First-principles data

With r²SCAN, we obtain for Al2CS [No. 164] a volume per atom of 15.9 Å³/atom. With r²SCAN, we obtain for the (001) surface plane of (NH4)3NaSn4F12 [No. 1] an E_surf of 0.21 J m⁻². Calculations on the (100) surface of Zn5Sn2Si3N10 [I-4] with r2SCAN+rVV10 yield an E_surf of 2.65 J m⁻². Calculations on Rb3Mg2Cl7 (rubidium magnesium chloride) [No. 139] with r2SCAN+rVV10 yield a net spin moment of 0.00 μ_B/atom. Calculations on NaCaSbO4 [No. 60] with r²SCAN yield a self-trapped hole (STH) binding energy of 1.25 eV and a separation between the STH level and the top of the valence band of 2.93 eV. With r²SCAN, we obtain for CuSiB6 [No. 64] an E_f of 0.03 eV/atom. With r²SCAN, we obtain for the (001) surface of Y2Pd [I4/mmm] an E_surf of 0.90 J m⁻². Calculations on the (11-20) surface plane of Ba4SnO6 (barium tin oxide) [No. 167] with r²SCAN yield an ionization potential of 3.63 eV. Calculations on the (107) surface plane of SnGe2 (tin germanide) [No. 141] with r²SCAN yield an E_surf of 0.89 J m⁻². Calculations on TlGdW2O8 (thallium gadolinium tungsten oxide) [No. 82] with r²SCAN (remark: the magnetic order is undecided) yield a net spin moment of 0.58 μ_B/atom. With r²SCAN, we obtain for Ga4As2O9 [No. 53] a volume per atom of 12.1 Å³/atom. Calculations on the Mg-Mn-Co-Ni compound Mg3MnCo4Ni [No. 74] with r²SCAN yield a shear modulus of 54 GPa and a modulus of elasticity in tension of 140 GPa.